crystal	space group	method	result
CuMg4O5	C2, no. 5	r2SCAN+U	maximum atomic magnetic moment μ_max 0.66 μB; magnetization 0.00 T; energy change from FM to the most stable non-FM ordering -23 meV per magnetic atom
LiZr2RhIrCuSn2	R3m, no. 160	r2SCAN+rVV10	κ_L along a at 300 K (BTE, r2SCAN) 1.15 W/(m K); phonon thermal conductivity along b at 300 K from r²SCAN Boltzmann transport calculations 1.15 W/(m K); c-axis κ_lat at 300 K from first-principles Boltzmann transport (r²SCAN) 0.92 W/(m K); cutoff MFP giving half of the total lattice thermal conductivity at 300 K by the BTE with the r2SCAN meta-GGA 5.6 nm; r2SCAN-BTE orientationally averaged lattice thermal conductivity at 300 K in the isotopically pure limit 1.08 W/(m K); four-phonon (4ph) share of scattering among the phonons responsible for heat transport at 300 K from the Peierls–Boltzmann equation in r2SCAN 27.5 %
Sc2ZrN3	P6_3/mmc, no. 194	DFT (r2SCAN)	theoretical E_gap 0.00 eV
tetragonal BaO2	I4/mmm	DFT (r2SCAN)	theoretical E_gap 2.69 eV
V3MoN4	Fmm2	DFT (r2SCAN)	minimum over directions of the r2SCAN phonon-limited resistivity ρ at 300 K 8.85 micro-ohm cm
Zr3B4Se	P-6m2, no. 187	DFT (r2SCAN)	formation energy per atom -1.12 eV per atom
PdSi4O9N2	P-1, no. 2	r2SCAN+rVV10	formation energy per atom -2.25 eV per atom
MgInS2	Fd-3m	DFT (r2SCAN)	magnetic moment 0.00 Bohr magnetons per atom